According to DFT-LDA, Y3NbRu4 in P4/mmm has a formation energy of -0.3 eV per atom. According to r2SCAN meta-GGA, Pt2CuGe in Cmmm has a Poisson's ratio (Hill average) of 0.421, a longitudinal speed of sound in a polycrystal of 3.976 km/s, a transverse speed of sound in a polycrystal of 1.465 km/s and an elastic Debye temperature of 204.1 K. According to r2SCAN meta-GGA, RuIn3 in P42/mnm ((110)-plane biaxial strain: +2.4%, cell clamped out of plane) has an energy relative to the unstrained cell of 16.46 meV/atom and a mean in-plane stress, positive in tension of 4.601 GPa. According to r2SCAN meta-GGA, LuPtP in P-6m2 (on the lattice of YPtP) (remark: without LO-TO splitting) has a highest zone-center phonon of 307 cm⁻¹.